Simulation summary

* ReZnB4C16N16 (P-3m1): r²SCAN+rVV10 (remark: the magnetic order is undecided) maximum on-site magnetic moment 0.42 Bohr magnetons, magnetisation μ0M 0.02 T, ferromagnetic stabilization energy relative to the lowest competing magnetic order -3 meV per magnetic atom
* Hf2CoN2 (I4/mmm): r²SCAN maximum on-site magnetic moment 1.02 Bohr magnetons, magnetisation μ0M 0.16 T, absolute spin polarisation at the Fermi level 80 %, ferromagnetic stabilization energy relative to the lowest competing magnetic order 18 meV per magnetic atom
* WMnLaRbO6 (P2_1): r²SCAN+U maximum on-site magnetic moment 4.20 Bohr magnetons, magnetisation μ0M 0.00 T, ferromagnetic stabilization energy relative to the lowest competing magnetic order -3.9 meV per magnetic atom
* TiZr7Al4Fe4Ca12Si4O48 (P1): r²SCAN+U maximum on-site magnetic moment 3.78 Bohr magnetons, magnetisation μ0M 0.00 T, ferromagnetic stabilization energy relative to the lowest competing magnetic order -9 meV per magnetic atom
* AlCo2 (P4/mmm): r²SCAN maximum on-site magnetic moment 2.17 Bohr magnetons, magnetisation μ0M 0.85 T, absolute spin polarisation at the Fermi level 40 %, ferromagnetic stabilization energy relative to the lowest competing magnetic order 23 meV per magnetic atom
* Nb5Se8 (C2/m): r²SCAN+rVV10 maximum on-site magnetic moment 0.88 Bohr magnetons, magnetisation μ0M 0.00 T, absolute spin polarisation at the Fermi level 0.00 %, ferromagnetic stabilization energy relative to the lowest competing magnetic order -74 meV per magnetic atom
* Mo7AgBa24O48 (P-1): r²SCAN (remark: the magnetic order is undecided) maximum on-site magnetic moment 0.05 Bohr magnetons, magnetisation μ0M 0.01 T, absolute spin polarisation at the Fermi level 81 %
* URbI6 (R-3): r²SCAN+rVV10 maximum on-site magnetic moment 1.44 Bohr magnetons, magnetisation μ0M 0.00 T, ferromagnetic stabilization energy relative to the lowest competing magnetic order -3 meV per magnetic atom
* karelianite (V2O3): r²SCAN+rVV10 (remark: the magnetic order is undecided) maximum on-site magnetic moment 1.35 Bohr magnetons, magnetisation μ0M 0.00 T, absolute spin polarisation at the Fermi level 0.00 %; vs experiment: ordered moment 1.2 μB (for V)
* CoSi31B16P16 (C2): r²SCANh (remark: the magnetic order is undecided) maximum on-site magnetic moment 1.57 Bohr magnetons, magnetisation μ0M 0.01 T
* Cu2MgBa2 (R-3m): r²SCAN+rVV10 (remark: the magnetic order is undecided) maximum on-site magnetic moment 0.07 Bohr magnetons, magnetisation μ0M 0.07 T, absolute spin polarisation at the Fermi level 14 %
* Co3Fe2Er (P6/mmm): r²SCAN (remark: 4f moments left out) maximum on-site magnetic moment 2.80 Bohr magnetons, magnetisation μ0M 1.35 T, absolute spin polarisation at the Fermi level 49 %, ferromagnetic stabilization energy relative to the lowest competing magnetic order 140 meV per magnetic atom